Computed values

Q: What does r2SCAN+rVV10 give for the etch step (*N)2(*NH)Si(OH) + HF(g) + NH3(g) → (*N)(*NH)SiF(OH) + *NH + NH3(g) (HF breaking the Si-N back bond (to *N), with NH3 as the proton's relay) on OH/NH-terminated β-Si₃N₄(0001) (6.0 OH/nm², 6.0 NH/nm²) (1.50 nm² surface cell) (remark: the saddle covers only a later part of the step; the surface is metastable, as it has a lower form)?
A: The lower bound on the imaginary frequency of the transition state is 250 cm⁻¹.

Q: What does r2SCAN+rVV10 give for the reaction Si2H6(g) + H* → SiH3* + SiH4(g) (exchange with a surface group; the molecule's Si atom gives one of its own H atoms to the leaving group, and takes the surface's) at a surface Ge atom next to Si on H-covered Si(001)-2×1 (2.36 nm² cell)?
A: The lower bound on the imaginary frequency of the transition state is 118 cm⁻¹.

Task: estimate the r2SCAN+rVV10 result for the etch step (*O)3Si(OH) + H2O(g) → (*O)2Si(OH)2 + *OH (H2O breaking the Si-O back bond, with a neighbouring group of the surface as the proton's relay) on α-cristobalite SiO2(101) with 4.9 single silanols per nm² (1.63 nm² cell).
Answer: lower bound on the imaginary frequency of the transition state 561 cm⁻¹

Task: estimate the r2SCAN+rVV10 result for the etch step (*Si)2SiF2 + H2O(g) → (*Si)SiF2(OH) + *SiH (H2O breaking the Si-Si back bond; once the site has reacted with 1 F2) on Si(100)-2×1 with the dangling bond of every dimer atom saturated by one F (1.18 nm² surface cell) (remark: so low a frequency is only rough).
Answer: lower bound on the imaginary frequency of the transition state 127 cm⁻¹